Computed values

With HSE06, we obtain for monoclinic Sr₃Ca₂Ge₂N₆ (space group C2/c) a net moment of 0.00 μB per atom.
With r²SCAN, we obtain for hexagonal ZrRhIn (space group P-62m) a net moment of 0.00 μB per atom.
Calculations on MoO2F2 (space group P-3) with r²SCAN yield a net moment of 0.00 μB per atom.
With r²SCAN+rVV10, we obtain for tetragonal ordered CdGe₀.₅Si₀.₅As₂ (space group I-4) a net moment of 0.00 μB per atom.
Calculations on triclinic Ca₂Co₁₁O₂₂ (space group P1) with r²SCAN+U (remark: the magnetic order is undecided) yield a net moment of 0.03 μB per atom.
Calculations on monoclinic SbSe₂ (space group C2/m) with r²SCAN+rVV10 yield a net moment of 0.00 μB per atom.
Calculations on orthorhombic Ga₃P₄H₃ (space group Cmc2₁) with HSEsol yield a net moment of 0.00 μB per atom.
With r²SCAN+rVV10, we obtain for hexagonal cesium auride (space group P6₃/mmc) a net moment of 0.00 μB per atom.
With r²SCAN+rVV10, we obtain for cubic PdIn (space group P2₁3) a net moment of 0.00 μB per atom.
With r²SCAN+U, we obtain for monoclinic LaCr₃O₆ (space group C2/m) a net moment of 0.00 μB per atom.
With r²SCAN+rVV10, we obtain for tetragonal ordered MgGe₀.₅Si₀.₅As₂ (space group I-4) a net moment of 0.00 μB per atom.
With r²SCAN+rVV10, we obtain for trigonal W₈Se₉S₁₆ (space group P-3) a net moment of 0.00 μB per atom.
Calculations on cubic Nb₃Cu (space group Pm-3n) with r²SCAN (remark: the magnetic order is undecided) yield a net moment of 0.13 μB per atom.
Calculations on monoclinic CsAgTe (space group C2/m) with r²SCAN+rVV10 yield a net moment of 0.00 μB per atom.
Calculations on Sc3TeSe (space group P21/m) with r²SCAN yield a net moment of 0.00 μB per atom.
With r²SCAN+D4, we obtain for rhombohedral Al₄O₃(AsO₄)₂ (space group R32) a net moment of 0.00 μB per atom.
With r²SCAN, we obtain for AuCu3-type YSn3 (space group Pm-3m) a net moment of 0.00 μB per atom.
With HSE06, we obtain for tetragonal LaBi₂O₃Cl₃ (space group P4/nmm) a net moment of 0.00 μB per atom.
Calculations on monoclinic palladium disulfide (space group C2/c) with r²SCAN+rVV10 yield a net moment of 0.00 μB per atom.
Calculations on CuSiTe2 (space group P3m1) with r²SCAN yield a net moment of 0.00 μB per atom.
Calculations on MgFe2AlN4 (space group I-4) with r²SCAN yield a net moment of 0.12 μB per atom.
With PBEsol, we obtain for hexagonal ScZrN₂ (space group P6₃/mmc) a net moment of 0.00 μB per atom.
With r²SCAN, we obtain for SmReCo (space group Cmcm) (remark: 4f moments left out; the magnetic order is undecided) a net moment of 0.27 μB per atom.
With r²SCAN, we obtain for trigonal Sc₃SiTe₂ (space group P-3m1) a net moment of 0.00 μB per atom.